Relaxed structures from a DFT study of Al on C's site at the 90° Shockley partial in C (Fd-3m)

They can include metastable forms and reference structures, such as a clean host or a free molecule. Learned potentials proposed many of the starting structures, and made any amorphous part.

The defect in the dipole's cell (AlC575, charge +1), relaxed in r2SCAN:
576
Lattice="12.3639 -12.4029 0.0097 13.8274 12.4029 -0.0127 0 0 10.0687" pbc="T T T"
C 12.933 -10.571 0.016
C 14.343 -10.037 0.016
C 9.917 -8.53 0.011
C 14.28 -8.492 0.012
C 11.369 -7.994 0.01
C 15.703 -7.959 0.008
C 6.911 -6.472 0.006
C 11.34 -6.441 0.008
C 15.69 -6.433 0.008
C 12.801 -5.925 0.008
C 12.819 -4.379 0.008
C 17.148 -4.406 0.008
C 14.287 -3.87 0.007
C 18.596 -3.926 0.02
C 9.895 -3.846 0.004
C 18.636 -2.393 0.032
C 22.845 -2.443 0.007
C 9.958 -2.29 0.007
C 14.354 -2.327 0.006
C 2.364 -1.814 0.015
C 11.476 -1.791 0.007
C 15.826 -1.828 0.001
C 2.2 -0.247 0.032
C 11.626 -0.245 0.017
C 0.715 0.262 0.016
C 4.981 0.317 0.045
C 13.111 0.26 0.004
C 22.425 1.744 0
C 13.243 1.807 0.006
C 17.616 1.767 0.027
C 4.835 1.893 0.006
C 8.995 1.928 0.017
C 14.724 2.316 0.005
C 23.853 2.32 0.013
C 10.426 2.375 0.006
C 19.215 3.83 0.035
C 10.483 3.901 0.005
C 14.802 3.863 0.004
C 20.741 4.329 0.003
C 11.928 4.393 0.004
C 16.283 4.373 0.004
C 7.638 5.947 -0.001
C 11.954 5.924 0.004
C 16.308 5.927 0.001
C 9.081 6.43 0.012
C 13.398 6.439 0.001
C 17.78 6.449 0.002
C 9.081 7.94 0.027
C 13.385 7.98 0
C 17.764 8.013 -0.004
C 10.512 8.446 0.003
C 14.823 8.505 -0.002
C 14.761 10.051 -0.002
C 11.873 10.529 -0.006
C 20.083 -1.968 0.125
C 8.774 0.445 0.173
C 19.069 2.278 0.191
C 20.445 -0.481 0.447
C 7.272 0.457 0.842
C 21.925 -0.464 1.108
C 6.945 1.944 1.139
C 7.66 -3.817 1.232
C 7.674 -2.235 1.202
C 9.262 -1.743 1.248
C 18.094 -0.318 1.238
C 15.283 0.244 1.247
C 8.324 2.473 1.248
C 5.482 4.46 1.231
C 10.77 -10.593 1.274
C 12.19 -10.053 1.275
C 12.112 -8.506 1.27
C 16.426 -8.468 1.261
C 9.147 -8.032 1.265
C 13.548 -7.981 1.269
C 9.127 -6.455 1.261
C 13.526 -6.439 1.267
C 17.842 -6.437 1.255
C 19.285 -5.957 1.267
C 6.173 -5.942 1.267
C 10.602 -5.929 1.265
C 14.972 -5.923 1.266
C 19.293 -4.456 1.279
C 10.617 -4.368 1.265
C 14.993 -4.389 1.266
C 6.168 -4.349 1.256
C 20.727 -3.979 1.317
C 12.102 -3.861 1.267
C 16.445 -3.891 1.265
C 16.505 -2.353 1.263
C 3.131 -2.319 1.274
C 12.17 -2.314 1.268
C 22.134 -1.962 1.269
C 17.956 -1.878 1.273
C 4.591 -1.761 1.281
C 13.66 -1.808 1.264
C 13.792 -0.263 1.259
C 4.438 -0.199 1.342
C 9.514 -0.191 1.311
C 24.757 0.239 1.254
C 2.896 0.293 1.304
C 10.97 0.28 1.283
C 11.096 1.831 1.269
C 15.413 1.791 1.27
C 2.717 1.855 1.269
C 21.539 2.218 1.256
C 12.556 2.328 1.266
C 16.909 2.284 1.278
C 4.104 2.404 1.259
C 17.002 3.847 1.268
C 21.489 3.809 1.254
C 12.629 3.871 1.264
C 8.345 3.96 1.258
C 9.782 4.422 1.263
C 14.092 4.381 1.262
C 18.503 4.366 1.283
C 9.8 5.934 1.269
C 14.12 5.926 1.26
C 18.519 5.937 1.268
C 11.237 6.434 1.264
C 15.579 6.445 1.259
C 11.229 7.958 1.265
C 15.564 7.997 1.258
C 12.654 8.487 1.26
C 17.019 8.53 1.257
C 12.6 10.027 1.255
C 14.01 10.564 1.256
C 13.865 12.134 1.257
C 20.73 -2.482 1.361
C 19.845 1.702 1.359
C 19.547 0.153 1.475
C 7.37 -0.159 2.316
C 7.02 -1.7 2.449
C 22.502 0.192 2.447
C 6.206 2.47 2.435
C 12.934 -10.569 2.532
C 14.343 -10.034 2.534
C 9.907 -8.531 2.523
C 14.28 -8.493 2.528
C 11.362 -7.997 2.525
C 15.703 -7.966 2.524
C 6.915 -6.467 2.522
C 11.339 -6.444 2.524
C 15.688 -6.44 2.524
C 8.389 -5.928 2.517
C 12.799 -5.926 2.525
C 17.125 -5.936 2.519
C 12.819 -4.381 2.524
C 17.139 -4.425 2.524
C 8.394 -4.342 2.509
C 18.578 -3.961 2.53
C 14.285 -3.872 2.524
C 5.431 -3.818 2.521
C 9.89 -3.839 2.524
C 18.597 -2.475 2.54
C 22.835 -2.414 2.533
C 9.942 -2.28 2.53
C 14.353 -2.33 2.522
C 5.392 -2.22 2.513
C 2.355 -1.815 2.528
C 11.469 -1.788 2.532
C 15.817 -1.832 2.519
C 15.94 -0.283 2.506
C 24.047 -0.298 2.486
C 2.194 -0.246 2.538
C 11.618 -0.244 2.547
C 17.398 0.19 2.48
C 0.719 0.263 2.523
C 13.112 0.261 2.532
C 17.628 1.741 2.544
C 13.241 1.807 2.527
C 22.338 1.757 2.494
C 4.81 1.942 2.525
C 8.963 1.877 2.517
C 14.721 2.314 2.524
C 23.803 2.317 2.507
C 10.41 2.352 2.524
C 10.473 3.89 2.522
C 14.802 3.863 2.521
C 6.202 3.967 2.473
C 20.75 4.344 2.52
C 11.923 4.387 2.521
C 16.286 4.374 2.521
C 7.631 4.454 2.51
C 11.95 5.921 2.521
C 16.311 5.933 2.518
C 7.639 5.954 2.522
C 9.082 6.433 2.533
C 13.395 6.438 2.519
C 17.787 6.461 2.519
C 9.082 7.939 2.549
C 13.383 7.979 2.517
C 17.774 8.033 2.514
C 10.505 8.461 2.529
C 14.819 8.505 2.515
C 14.757 10.05 2.513
C 11.858 10.541 2.51
C 8.82 0.316 2.553
C 19.239 2.23 2.607
C 19.251 3.82 2.55
C 19.98 -1.948 2.652
C 5.031 0.446 2.696
C 19.65 -0.459 2.947
C 6.521 0.453 3.375
C 18.142 -0.445 3.617
C 7.666 -2.231 3.75
C 21.952 -0.32 3.742
C 6.849 1.933 3.67
C 10.745 -10.592 3.779
C 12.177 -10.055 3.785
C 12.108 -8.507 3.785
C 16.425 -8.463 3.788
C 9.158 -8.012 3.782
C 13.545 -7.983 3.785
C 9.135 -6.446 3.778
C 13.525 -6.441 3.784
C 17.845 -6.436 3.775
C 6.174 -5.94 3.781
C 10.605 -5.924 3.781
C 14.97 -5.926 3.783
C 19.286 -5.948 3.789
C 6.168 -4.351 3.776
C 10.62 -4.367 3.781
C 14.99 -4.395 3.783
C 19.294 -4.444 3.799
C 20.728 -3.959 3.822
C 12.105 -3.861 3.783
C 16.437 -3.901 3.782
C 7.657 -3.817 3.767
C 16.49 -2.376 3.782
C 3.121 -2.327 3.779
C 12.174 -2.315 3.784
C 17.925 -1.928 3.771
C 22.097 -1.897 3.782
C 4.56 -1.761 3.777
C 13.664 -1.808 3.781
C 9.223 -1.743 3.808
C 13.797 -0.262 3.784
C 4.29 -0.192 3.839
C 15.282 0.244 3.771
C 24.741 0.243 3.753
C 2.846 0.287 3.806
C 10.92 0.287 3.818
C 20.119 1.73 3.848
C 11.084 1.831 3.788
C 15.422 1.79 3.78
C 2.713 1.859 3.785
C 12.55 2.326 3.782
C 16.938 2.29 3.777
C 21.582 2.291 3.784
C 4.104 2.42 3.785
C 8.289 2.393 3.759
C 17.011 3.848 3.777
C 21.522 3.847 3.775
C 8.327 3.923 3.768
C 12.626 3.871 3.779
C 9.772 4.406 3.779
C 14.09 4.381 3.777
C 18.513 4.358 3.785
C 5.485 4.457 3.752
C 9.793 5.925 3.785
C 14.118 5.926 3.776
C 18.522 5.936 3.776
C 11.234 6.43 3.779
C 15.577 6.446 3.774
C 11.227 7.955 3.779
C 15.562 7.996 3.772
C 12.651 8.489 3.774
C 17.014 8.53 3.77
C 12.597 10.033 3.77
C 14.01 10.567 3.77
C 13.865 12.136 3.76
C 20.721 -2.452 3.857
C 9.368 -0.196 3.857
C 20.499 0.18 3.988
C 6.429 -0.178 4.829
C 12.932 -10.569 5.046
C 14.342 -10.036 5.048
C 9.912 -8.526 5.042
C 14.28 -8.492 5.045
C 11.365 -7.994 5.043
C 15.703 -7.959 5.042
C 6.916 -6.463 5.041
C 11.34 -6.441 5.042
C 15.69 -6.432 5.042
C 8.392 -5.929 5.034
C 12.8 -5.925 5.042
C 17.131 -5.926 5.037
C 8.399 -4.351 5.025
C 12.819 -4.379 5.042
C 17.149 -4.406 5.043
C 14.286 -3.871 5.041
C 5.4 -3.847 5.034
C 9.896 -3.845 5.038
C 22.831 -2.424 5.035
C 5.344 -2.291 5.026
C 9.959 -2.289 5.042
C 14.355 -2.328 5.04
C 2.363 -1.813 5.048
C 11.476 -1.791 5.041
C 15.827 -1.831 5.034
C 6.798 -1.725 4.961
C 15.99 -0.288 5.005
C 24.094 -0.291 5.012
C 17.545 0.198 4.965
C 22.646 0.188 4.98
C 0.714 0.264 5.048
C 13.11 0.26 5.038
C 17.671 1.745 5.002
C 13.24 1.806 5.037
C 22.371 1.761 5.036
C 4.835 1.893 5.041
C 19.248 2.236 5.031
C 14.72 2.316 5.031
C 23.815 2.327 5.033
C 10.425 2.375 5.041
C 6.208 2.45 4.967
C 19.254 3.829 5.035
C 10.482 3.901 5.04
C 14.801 3.863 5.033
C 6.198 3.957 5.001
C 7.63 4.444 5.024
C 11.927 4.394 5.037
C 16.284 4.375 5.03
C 20.751 4.351 5.031
C 7.638 5.948 5.034
C 11.953 5.924 5.037
C 16.308 5.931 5.03
C 9.08 6.434 5.046
C 13.397 6.441 5.034
C 17.779 6.459 5.028
C 13.384 7.981 5.032
C 17.763 8.018 5.026
C 10.505 8.458 5.033
C 14.821 8.507 5.031
C 14.76 10.053 5.031
C 11.861 10.539 5.024
C 18.596 -3.921 5.055
C 18.634 -2.391 5.065
C 2.2 -0.246 5.066
C 11.626 -0.245 5.051
C 4.982 0.317 5.08
C 8.994 1.928 5.052
C 9.079 7.945 5.06
C 20.078 -1.93 5.153
C 8.774 0.446 5.208
C 20.407 -0.447 5.445
C 7.272 0.457 5.876
C 21.912 -0.45 6.128
C 7.674 -2.234 6.237
C 6.945 1.944 6.173
C 10.772 -10.591 6.293
C 12.192 -10.053 6.299
C 12.113 -8.506 6.3
C 16.426 -8.468 6.295
C 9.15 -8.029 6.299
C 13.549 -7.98 6.302
C 9.128 -6.452 6.296
C 13.527 -6.438 6.301
C 17.843 -6.436 6.29
C 19.285 -5.954 6.301
C 6.173 -5.937 6.297
C 10.603 -5.928 6.3
C 14.973 -5.922 6.3
C 19.293 -4.452 6.314
C 10.618 -4.367 6.3
C 14.994 -4.387 6.3
C 6.168 -4.347 6.291
C 20.726 -3.972 6.348
C 12.103 -3.861 6.301
C 16.446 -3.888 6.3
C 7.661 -3.816 6.266
C 16.507 -2.35 6.299
C 3.131 -2.319 6.307
C 12.171 -2.314 6.302
C 22.127 -1.95 6.298
C 17.958 -1.873 6.306
C 4.591 -1.761 6.316
C 13.661 -1.807 6.298
C 9.262 -1.742 6.283
C 13.794 -0.263 6.291
C 18.1 -0.314 6.273
C 9.514 -0.191 6.346
C 15.289 0.245 6.274
C 24.753 0.24 6.278
C 2.896 0.293 6.337
C 10.97 0.28 6.318
C 19.845 1.722 6.322
C 11.096 1.831 6.303
C 15.419 1.791 6.277
C 2.717 1.856 6.301
C 21.548 2.225 6.299
C 12.557 2.328 6.299
C 16.92 2.289 6.268
C 4.104 2.404 6.293
C 8.324 2.474 6.283
C 21.49 3.815 6.289
C 12.629 3.871 6.296
C 17.003 3.853 6.28
C 8.345 3.96 6.293
C 9.782 4.423 6.297
C 14.092 4.382 6.293
C 18.501 4.385 6.279
C 5.482 4.46 6.265
C 9.8 5.934 6.302
C 14.12 5.927 6.292
C 18.517 5.945 6.28
C 11.237 6.435 6.296
C 15.579 6.446 6.29
C 11.229 7.96 6.294
C 15.564 7.997 6.29
C 12.653 8.488 6.29
C 17.019 8.531 6.289
C 12.598 10.029 6.284
C 14.009 10.565 6.287
C 13.863 12.134 6.286
C 20.726 -2.471 6.386
C 4.438 -0.199 6.376
C 19.55 0.174 6.489
C 7.37 -0.159 7.35
C 19.067 2.333 7.436
C 8.393 -4.342 7.543
C 5.392 -2.22 7.548
C 7.019 -1.701 7.484
C 15.944 -0.277 7.539
C 24.056 -0.306 7.514
C 17.403 0.208 7.507
C 22.526 0.172 7.478
C 22.395 1.75 7.523
C 17.593 1.775 7.529
C 14.73 2.316 7.549
C 23.85 2.313 7.523
C 6.206 2.47 7.469
C 19.201 3.851 7.533
C 6.202 3.967 7.507
C 20.741 4.336 7.544
C 16.286 4.374 7.547
C 7.631 4.453 7.544
C 16.311 5.932 7.548
C 17.786 6.457 7.548
C 13.384 7.978 7.549
C 17.775 8.03 7.546
C 14.82 8.504 7.548
C 14.758 10.049 7.546
C 11.866 10.534 7.54
C 12.936 -10.57 7.562
C 14.345 -10.035 7.566
C 9.915 -8.533 7.553
C 14.28 -8.493 7.561
C 11.369 -7.996 7.557
C 15.704 -7.966 7.558
C 6.911 -6.47 7.557
C 11.34 -6.442 7.558
C 15.689 -6.438 7.558
C 8.388 -5.93 7.551
C 12.801 -5.925 7.559
C 17.126 -5.934 7.553
C 12.82 -4.38 7.559
C 17.14 -4.42 7.559
C 18.581 -3.956 7.566
C 14.287 -3.87 7.558
C 5.431 -3.82 7.555
C 9.89 -3.839 7.559
C 18.601 -2.461 7.576
C 22.843 -2.425 7.559
C 9.942 -2.279 7.564
C 14.354 -2.328 7.556
C 2.356 -1.816 7.561
C 11.47 -1.788 7.566
C 15.82 -1.827 7.553
C 2.194 -0.247 7.571
C 11.62 -0.244 7.58
C 0.719 0.262 7.554
C 8.821 0.315 7.587
C 13.115 0.261 7.565
C 13.246 1.807 7.557
C 4.81 1.942 7.559
C 8.963 1.878 7.551
C 10.411 2.352 7.559
C 10.474 3.89 7.556
C 14.804 3.863 7.55
C 11.925 4.386 7.555
C 11.951 5.92 7.554
C 7.639 5.955 7.555
C 9.083 6.432 7.565
C 13.397 6.437 7.551
C 9.084 7.937 7.578
C 10.51 8.453 7.556
C 19.993 -1.963 7.678
C 5.03 0.445 7.731
C 19.679 -0.437 8.006
C 6.52 0.452 8.409
C 18.15 -0.414 8.664
C 6.849 1.933 8.705
C 10.765 -10.598 8.814
C 12.189 -10.058 8.819
C 12.11 -8.508 8.819
C 16.424 -8.463 8.822
C 9.173 -8.017 8.815
C 13.548 -7.983 8.82
C 9.133 -6.445 8.812
C 13.525 -6.44 8.818
C 17.844 -6.436 8.809
C 19.286 -5.95 8.823
C 6.17 -5.947 8.816
C 10.607 -5.927 8.815
C 14.971 -5.925 8.817
C 6.167 -4.354 8.811
C 10.619 -4.366 8.815
C 14.991 -4.392 8.818
C 19.294 -4.444 8.832
C 12.105 -3.861 8.817
C 16.44 -3.896 8.817
C 7.655 -3.82 8.801
C 16.495 -2.367 8.817
C 3.122 -2.329 8.814
C 12.174 -2.315 8.818
C 7.665 -2.232 8.784
C 17.933 -1.913 8.809
C 22.133 -1.946 8.818
C 4.56 -1.763 8.812
C 13.664 -1.806 8.816
C 9.223 -1.744 8.842
C 22.01 -0.388 8.787
C 13.798 -0.26 8.817
C 15.283 0.248 8.805
C 24.752 0.235 8.789
C 2.845 0.286 8.84
Al 20.018 1.703 8.844
C 11.087 1.831 8.822
C 15.422 1.795 8.814
C 2.712 1.859 8.82
C 12.556 2.326 8.815
C 16.924 2.301 8.812
C 21.808 2.278 8.798
C 4.103 2.42 8.82
C 8.289 2.393 8.793
C 21.516 3.828 8.805
C 8.328 3.923 8.802
C 12.629 3.871 8.813
C 16.999 3.852 8.812
C 9.773 4.405 8.813
C 14.093 4.38 8.811
C 18.493 4.358 8.818
C 5.485 4.456 8.786
C 9.794 5.924 8.819
C 14.12 5.925 8.81
C 18.517 5.931 8.812
C 11.237 6.427 8.813
C 15.579 6.443 8.809
C 11.23 7.95 8.812
C 15.563 7.994 8.806
C 12.655 8.485 8.808
C 17.015 8.525 8.805
C 12.602 10.027 8.804
C 14.014 10.563 8.804
C 13.87 12.133 8.794
C 20.733 -3.971 8.853
C 20.733 -2.467 8.889
C 4.289 -0.192 8.874
C 9.368 -0.196 8.892
C 10.921 0.287 8.852
C 20.64 -0.031 9.077
C 6.428 -0.178 9.863
C 6.797 -1.726 9.995
C 15.985 -0.285 10.043
C 17.525 0.21 10.019
C 22.682 0.162 10.029
C 6.207 2.45 10.001
C 6.197 3.957 10.035
C 8.39 -5.936 10.068
C 17.131 -5.927 10.071
C 8.398 -4.353 10.059
C 5.4 -3.85 10.07
C 5.343 -2.292 10.061
C 24.114 -0.303 10.056
C 7.63 4.443 10.058
